Calculated properties

* C-type Y2O3, complex of an oxygen self-interstitial and a germanium substitutional on yttrium, ground-state structure at each charge state q: DFT (r2SCAN) (remark: not checked against measurements) lowest eigenvalue of the elastic dipole tensor in charge state +1, with the Fermi level at the VBM (positive for lattice expansion) -7.5 eV, intermediate principal value of the force dipole tensor (elastic dipole, positive for dilation of the crystal) in the +1 charge state, E_F at the valence band top -6.5 eV, P_1 in the +1 charge state for E_F = E_v (elastic dipole principal values ordered P_1 ≥ P_2 ≥ P_3, positive for dilatation of the crystal) -0.9 eV
* the reactant complex of the gas-phase ligand exchange MoHCl3 + SiH4 → MoH2Cl2 + SiH3Cl, triplet: PW6B95-D3(BJ)//ωB97X-D3(BJ) (remark: not checked against measurements) enthalpy relative to the separated reactants at 298 K -12.3 kJ mol⁻¹
* monoclinic ZrO2, barium substitutional on zirconium, total magnetic moment 1 μB for q = -1 and 0 μB for q = -2: DFT (r2SCAN) (remark: one charge is never the lowest (negative U); the host also self-traps holes; such energies were too low in their lab check) vertical photoionization energy for hole emission from charge state -1 2.22 eV
* HfO2 on SiO2 (both amorphous), Hf atom (bonded to 6 O at 2.03 to 2.22 Å; 4.9 Å from the defect's centre; 3.2 Å into the amorphous HfO2 from the interface) at interstitial O (charge 0; 0.7 Å into the amorphous SiO2 from the interface) in a stack: PBEsol ΔSCF on HSE06 geometries (remark: atoms' shifts narrowly missed their lab check; one small model of the interface; includes a wider rearrangement of the stack; atoms move off their sites; the frozen core made Hf's shifts 21% too large in test molecules) Hf 4f core-level shift with respect to the mean binding energy in the interior of a-HfO2 without the defect 0.61 eV, hafnium 4f chemical shift excluding final-state screening, referred to the average photoemission line inside the amorphous HfO2 film without the defect 0.64 eV, total minus initial-state Hf 4f BE shift, both measured from the mean line inside the amorphous HfO2 with the defect absent -0.03 eV
* amorphous In-Ga-Zn oxide (In:Ga:Zn = 1:3:2), Ga atom (bonded to 5 O; to 6 O without the defect; 2.22 Å from the defect) at an O vacancy with one H 3.9 Å away (charge -1; as H on metal; the missing O was bonded to 2 Ga and 1 Zn; the metals nearest to the vacant site are Zn at 1.2 Å, Ga at 1.8 Å, Ga at 2.2 Å, Zn at 3.1 Å and Zn at 3.6 Å): DFT (r2SCAN) (remark: not checked against measurements; a learned potential made the glass; metals trap two of the electrons, and in HSE06 such forms are almost never as stable as charge +1; includes a lasting rearrangement of the glass; without the cell's charged background, about 0.2 eV higher per unit of positive charge; with the core hole its sign may differ) Ga 1s binding energy shift without final-state effects, relative to the Ga average in the defect-free film -0.02 eV, initial-state Ga 1s core-level binding energy shift relative to the same atom in the defect-free structure -0.06 eV
* Si52N56H16 supercell representing Si-rich amorphous SiN:H with 13 at% H, reaction Si-Si + NH3 → Si-NH2 + H-Si of one molecule with one Si-Si bond, one 2.37 Å bond picked to give a low product, attacked Si with 3 N + 1 Si and leaving Si with 3 N + 1 Si at 98°/98°/117° to the bond: transition-state theory on r2SCAN+rVV10 (remark: not checked against measurements; the glass is a bond-switching model; other bonds change too; may be several orders of magnitude too high; no tunnelling or back reaction) log10 of the rate in s⁻¹, normalized per bond, at the equilibrium gas loading for 1 bar and 25 °C -47.1
* amorphous In-Ga mixed oxide with a molar In-to-Ga ratio of 1:1, Ga atom (bonded to 5 O at 1.81 to 2.11 Å), quenched structure 7, no defects: LAK on r2SCAN geometries (remark: such values missed their lab check; a learned potential made the glass) ⁷¹Ga C_Q -31.9 MHz
* Ni2Si (Pnma), Cl trapped at a vacancy of Si, Cl next to 9 Ni: PBEsol on rescaled r2SCAN geometries (remark: not checked against measurements; the small cell strains the interstitial, raising its energy) interstitial Cl–vacancy binding energy without zero-point correction (positive = attractive) 4.38 eV, zero-point-corrected vacancy binding energy E_bind of interstitial Cl (ZPE from r2SCAN, positive when binding is favorable) 4.40 eV
* amorphous InGaZnO4 of low density (4.75 g/cm³), O atom (neighbours Ga at 1.83 Å (which has 4 O), Zn at 1.98 Å (4 O), In at 2.09 Å (5 O)), defect-free, quenched sample 7, 1 eV broadening, energy scale calibrated to ZnO's measured peak: r2SCAN with a full core hole (remark: not checked against measurements; a learned potential made the glass) σ_peak (O K-edge absorption, 1st of 3 peaks) 1.06 Mb, O K-edge absorption cross section at the 2nd of 3 peaks 0.67 Mb, O K-edge XANES intensity at the top of peak 3 of 3 (as a cross section) 0.43 Mb
* bare wz-ZnO(10-10) surface, reaction ZnEt* → Zn* + Et* (further dissociation; following ZnEt2 → ZnEt* + Et*; the grafted Zn is bonded to one O of the surface), cell cross-section 1.34 nm² parallel to the surface: r2SCAN+rVV10 TS distance between the C and Zn atoms that become bonded 2.20 Å, TS distance between the Zn and O atoms that become bonded 1.85 Å, d(Zn–C) at the TS (bond cleaved) 4.33 Å, lower bound on the size of the imaginary frequency along the reaction coordinate at the TS 58 cm^-1
* adsorbate-free rutile-type TiO2(110), ordered monolayer of the thiol C6HF5S (R-SH → RS* + H*, R = pentafluorophenyl, H* on a surface anion): optB88-vdW on rev-vdW-DF2 geometries (remark: not checked against measurements; sensitive to the slab's thickness; a small difference, which magnifies errors; at one density or more, not every molecule is bonded to the surface; at one density or more, protons moved, so the layer isn't quite the equation's product) ΔE per added molecule (2.61 → 3.49 molecules/nm², ΔE < 0 favorable) -1.1 eV
* WSe2, recoiling Se atom, 2H polytype, bonded to 3 W, 150-atom cell at 0 K, at r2SCAN+rVV10's lattice, kicked along [-1 0.04 0.96 0.42], 4° from pointing at a bonded neighbour, on a line that passes 0.2 Å from the W atom 2.5 Å ahead, one trajectory after a recoil of 35.7 eV: r2SCAN molecular dynamics time to peak potential energy 131.6 fs, displacement of the primary knock-on atom from its lattice site at maximum potential energy 2.35 Å, minimum Se–Se distance reached in the cell 2.00 Å, shortest Se-W interatomic distance in the supercell during the trajectory 1.53 Å, minimum W–W distance reached in the cell 2.21 Å
* RuTi (Pm-3m), cadmium diffusion via vacancies, substituting for Ti, as a complex with a vacant Ti site: DFT (r2SCAN) (remark: this method missed its lab check; may not be converged with the cell's size; an upper bound) E_a for diffusion at constant c_v 2.76 eV
* elementary step *SiOC(CH3)(CHC(CH3)(O)) → *acac + *Si over Pt(111), acac: acetylacetonate: harmonic transition-state theory on RPBE//rev-vdW-DF2 base-10 logarithm of the forward reaction rate constant in s⁻¹ at 200 °C 6.3, base-10 logarithm of the forward reaction rate constant in s⁻¹ at 300 °C 7.6, base-10 logarithm of the forward reaction rate constant in s⁻¹ at 400 °C 8.5, log10 of the reverse rate constant in s⁻¹ at 300 °C, per site at unit coverages 13.1
* clean Si(001)-(2×1) surface, band of the antisymmetric Ge-H stretch of GeH3 bonded to Si (one mode per cell) at the reacting site after the step GeH4(g) → GeH3* + H* (at the two atoms of one dimer (bare Si and bare Sn)), cell covering 2.4 square nanometres: DFT (PBEsol) (remark: the product may have lower forms) ⟨d⟩ of the stretching bonds 1.536 Å
* β-Ga2O3, cobalt substitutional on gallium, Ga site with O coordination number 6 and average bond distance 2.00 Å, supercell moment 0 μB for charge 0, 1 μB for charge -1, metastable atomic arrangement for charge -1: HISS (remark: the spin is unsure; a lower electronic state was found; the host also self-traps holes; such values missed their lab check) vertical emission energy for radiative hole capture at charge state -1 2.03 eV, vertical photoionization energy for hole emission from charge state 0 5.07 eV
* reaction NiCl* + H* → Ni* + HCl* on Ni/Si-terminated NiSi(010) (axes b < a < c): rev-vdW-DF2 (remark: this method puts whole depositions too far uphill) Δ_rE for separately adsorbed species 1.39 eV
* zinc-blende Si0.5Ge0.5, palladium substitutional on silicon, an ordered alloy, charge -1, spin 1/2, about C1 symmetry, nucleus: Ge with 3 Si at 2.36 to 2.40 Å and 1 Pd at 2.39 Å, 2.39 Å from the atom with the most spin: r2SCAN on HSE06 geometries (remark: not the lowest state that a search found; the ground state is unsure; sensitive to the k-mesh) N↑ − N↓ in the atom's Voronoi cell 0.090 electrons
* C substituting for O, with H added, near the a-SiO2/a-InGaZnO4 interface, a-InGaZnO4 side of interface 2, d = 6.7 Å: TASK (remark: one site in one model; a metastable level in HSE06; includes a wider rearrangement of the stack; an unsure charge correction; the same calculation in HSE06 missed its lab check) thermodynamic charge-state transition energy (+4/+3) measured from the valence band top of amorphous InGaZnO4 1.15 eV
* dissociation of adsorbed CHNH into CNH* and H* on Al-terminated NiAl(100): rev-vdW-DF2 (remark: not checked against measurements) Δ_rE for separately adsorbed species 0.52 eV
* pristine W(110), one impact of a neutral 50 eV Ar atom, projectile launched perpendicular to the surface, aimed to miss one top-layer tungsten atom by 1.57 Å and another by 1.69 Å, 0 K target, depths taken from the highest host atom, negative above it: r2SCAN molecular dynamics (remark: one trajectory, not a mean) projectile d_NN (t = 28.2 fs) 1.72 Å, projectile d_NN (t = 34.9 fs) 1.71 Å, projectile d_NN (t = 39.4 fs) 1.47 Å, projectile d_NN (t = 49.1 fs) 2.12 Å, projectile d_NN (t = 67.7 fs) 2.37 Å, projectile d_NN (t = 92.3 fs) 3.61 Å
* CoAl (Pm-3m), in compression along [111], other stresses relaxed: DFT (r2SCAN) (remark: past the first instability in r2SCAN) elastic strain energy per atom under a compressive strain of 30% 3285.1 meV atom⁻¹
* amorphous In-Ga-Zn oxide (In:Ga:Zn = 3:2:1), O atom (neighbours Ga at 2.00 Å (which has 6 O), Zn at 2.02 Å (4 O), In at 2.19 Å (5 O), In at 2.35 Å (5 O)), defect-free, quenched sample 2, 1 eV broadening, energy scale calibrated to ZnO's measured peak: LAK with a full core hole on r2SCAN geometries (remark: not checked against measurements; a learned potential made the glass) σ_peak (O K-edge absorption, 1st of 3 peaks) 0.56 Mb, O K-edge absorption cross section at the 2nd of 3 peaks 0.78 Mb, O K-edge XANES intensity at the top of peak 3 of 3 (as a cross section) 0.94 Mb
* the reaction Co(acac)3* → Co(CH3C(O)CHC(CH2)O)(acac)2* + H* on Si-terminated CoSi2(111) precovered with 4.0 CH3 per nm², 1.49 nm² cell, acac: acetylacetonate: harmonic transition-state theory on rev-vdW-DF2 (remark: this method missed its lab check on clean surfaces' barriers; may be too fast, as any rise to the separated fragments isn't counted) base-10 logarithm of the forward reaction rate constant in s⁻¹ at 200 °C 0.4, base-10 logarithm of the forward reaction rate constant in s⁻¹ at 300 °C 2.5, base-10 logarithm of the forward reaction rate constant in s⁻¹ at 400 °C 4.0, log10(s_r) at 300 °C, with s_r the reactive sticking coefficient without blocking by the layer -10.6
* diamond(100)-(2×1), with one H on each dimer atom, after replacing 15.8 H per nm² by Br, removal of one surface atom as CBr2(g), 1.01 nm² cell: HSE06//r2SCAN+rVV10 (remark: not checked against measurements; a rebuilt layer, which a real surface needn't reach; an upper bound) energy cost of removal at the easiest site found, with any ligands abstracted from the surface 4.96 eV
* pristine Ru(0001), one impact of a neutral 25 eV Cl atom, normal incidence, impact line 0.77 Å from a top Ru atom and 1.30 Å from another Ru atom 2.0 Å below the top, slab at 0 K: r2SCAN molecular dynamics (remark: not checked against measurements; one trajectory, not a mean) exit energy of the reflected Cl 10.03 eV, fraction of incident energy retained by the reflected Cl 40.1 %, Cl reflection angle (from the surface normal) 55 degrees, angular deflection of the scattered chlorine from its initial direction 125 degrees
* the aqueous cleavage of the Si-Si bond of Si(SiH3)2F-SiH3 (a cluster model of silicon) by HF with H3O⁺, 3 further explicit waters, etchant at 1 mol/L, its parts already together, associative path: LC-ωPBE-D3(BJ)/SMD//B3LYP-D4 (remark: this method missed its lab check; in ωB97M-V/SMD it lies below a neighboring minimum, so is no barrier from that side) free energy of TS1 with respect to the isolated reactants at 25 °C (Si–F formation with 2 H transfers) 56.7 kJ mol⁻¹
* a-GeSe2, one Kr atom: rev-vdW-DF2 on r2SCAN+rVV10 geometries (remark: not checked against measurements; a learned potential made the glass; in some cells counted from a lower form of the glass, or one of the path's saddles is unconfirmed, so the barrier may be too low) 5-cell median of the bottleneck energy on the easiest diffusion path through the glass, relative to the most stable site 1.07 eV
* gaseous Ir(hfac)(CO), name: carbonyl(hexafluoroacetylacetonato)iridium: G0W0@ωB97X-D3(BJ)//ωB97X-D3(BJ) (remark: not checked against measurements) BE of occupied level 25 (levels counted from the highest, degeneracies grouped) 21.5 eV, BE of occupied level 26 (levels counted from the highest, degeneracies grouped) 22.5 eV, BE of occupied level 27 (levels counted from the highest, degeneracies grouped) 24.2 eV, BE of occupied level 28 (levels counted from the highest, degeneracies grouped) 25.1 eV, BE of occupied level 29 (levels counted from the highest, degeneracies grouped) 26.1 eV, BE of occupied level 30 (levels counted from the highest, degeneracies grouped) 33.5 eV
* gaseous GaMe2(dmae), name: (2-dimethylaminoethoxo)dimethylgallium: binary-encounter-Bethe (BEB) theory on G0W0 levels//ωB97X-D3(BJ) (remark: not checked against measurements) incident electron energy at maximum ionization cross section 77 eV
* bare InN(0001)-2×2 surface with In adatoms, reaction N2H4(g) → N2H3* + H* (dissociative adsorption; N2H3 goes to the In rest atom and H to the In adatom) at an adatom and the nearest rest atom (bare In and bare In), cell cross-section 1.30 nm² parallel to the surface: transition-state theory on r2SCAN+rVV10 (remark: this method missed its lab check on barriers; its electronic state is in doubt) log10 of the number of barrier crossings per second per free site from the gas at 1 Torr, 550 °C 4.0, log10 of the number of barrier crossings per second per free site from the gas at 1 Torr, 700 °C 3.7
* amorphous In-Ga-Zn-O (In:Ga:Zn = 5:1:6), Zn atom (bonded to 4 O; 2.86 Å from the defect) at an O vacancy (charge 0; the missing O was bonded to 2 In and 2 Zn; nearest metals In at 1.6 Å, In at 1.9 Å, Zn at 2.3 Å, Zn at 2.7 Å and Zn at 2.9 Å): DFT (r2SCAN) (remark: such values missed their lab check; a learned potential made the glass; the sign means little, as η is near 1) C_Q(⁶⁷Zn) -12.8 MHz, asymmetry parameter η of the electric field gradient tensor 0.98